First-principles data

When Ca2PbSnTe4 (R-3m) is calculated with HSE06 hybrid DFT, the calculated band gap is 1.73 eV.
We ran r2SCAN meta-GGA on LaRhCd3 (Pnma) and found that its calculated band gap is 0.00 eV.
We ran r2SCANh on Ba2LuSbO6 (Fm-3m) and found that its calculated band gap is 5.43 eV.
When In2S5 (C2/m) is calculated with HSE06 hybrid DFT, the calculated band gap is 1.79 eV.
We ran HSE06 hybrid DFT on double perovskite Sr2LuBiO6 and found that its calculated band gap is 3.67 eV.
When GeTa2O6 (C2/c) is calculated with DD-r2SCANH with spin-orbit coupling, the calculated band gap is 3.82 eV.
When Cd5OS4 (I-4m2) is calculated with r2SCAN meta-GGA, the calculated band gap is 1.17 eV.
When CuCd2GaTe4 (I-4) is calculated with HSE06 hybrid DFT, the calculated band gap is 1.26 eV.